Calculations on platinum diarsenide (Pa-3, cubic) (r²SCAN-relaxed geometry) with PBE0 yield a theoretical Eg of 1.13 eV. Experiment gives PtAs2 (Pa-3) a band gap of 0.55 eV. With GGA-PBE, we obtain for hexagonal close-packed osmium a unit-cell parameter a of 2.754 angstrom and a cell length c of 4.346 angstrom. In the lab, it shows a = 2.73, c = 4.31 Å (hcp, 298 K). With r²SCANh, we obtain for rutile-type manganese(II) fluoride a theoretical Eg of 4.23 eV. As measured, it has a band gap of 9.0 eV (rutile). Calculations on the strontium manganese arsenide SrMn2As2 (P-3m1, trigonal) with rev-vdW-DF2 (remark: in its own antiferromagnetic order) yield a net magnetization of 0.00 Bohr magnetons per atom.